DFT results

Bi₄Pt₃Te₂ [P31m, trigonal], Br substituting for Te, 1 in 6 by DFT-HSE06 → energy of substitution 0.39 eV
GaIn₅P₆ [C2, monoclinic] by HISS → theoretical direct gap Eg,dir 1.915 eV, reciprocal of the direction-averaged inverse hole effective mass 0.207 m0
GaInTe₃ [C2, monoclinic], (1 0 0)-oriented surface, 6.4 Å film by DFT-HSE06 → E_vac − E_VBM 5.81 eV
W3Ta2NbPt6 [C2/m] by DFT-PBEsol → V/N 15.5 A^3/atom
Ag₄CaPd₂ [I4/mmm, tetragonal], neutral antisite Pd on the Ag sublattice, 28-atom cell by DFT-r2SCAN → average outward displacement of the defect's nearest neighbors -0.030 angstrom, displacement d_max of the most displaced host atom 0.156 angstrom
Se₂SnZn [Pmmn, orthorhombic], neutral O in an interstitial position, 32-atom cell by DFT-r2SCAN (remark: doubtful: the moment doesn't fit the electron count, so bands are partly filled on this k-mesh) → total spin magnetic moment of the cell 0.887 Bohr magnetons, largest local magnetic moment (spin contribution) 0.095 Bohr magnetons
A15 Nb₃Te by DFT-HSE06 → near-Fermi-level density of states (DOS, window half-width ≈ 0.4 eV) 0.414 states/eV per atom
hexagonal GaO₃Y [P6₃cm, hexagonal] by evGW@r2SCAN → theoretical widest band gap in the vicinity of the Fermi level 5.478 eV, theoretical energy of the lowest unoccupied state relative to the highest occupied state 5.478 eV
Cd₇SSe₂Te₄ [Cm, monoclinic], Hg substituting for Cd (site 4 of 7), 1 in 14 by DFT-r2SCAN → unit-cell parameter a 32.10 angstrom, b-axis lattice constant 4.489 angstrom, c-axis length 6.309 angstrom, doped-site bond distance d_avg, averaged over the 4 nearest neighbours 2.711 angstrom, change in average atomic volume 0.200 %
Ni5Al3 [Cmmm], Zn substituting for Ni (next to 4 Al and 8 Ni), 1 in 20 by optB86b-vdW (remark: doubtful: it includes the strain energy of another functional's geometry) → energy of substitution 0.41 eV
Y2TeS [P63/mmc] by rVV10 → near-Fermi-level density of states (DOS, window half-width ≈ 0.4 eV) 0.344 states/eV per atom
GeN₈Sn₅ [R3̄m, rhombohedral] by DFT (LDA) → formation energy -0.26 eV per atom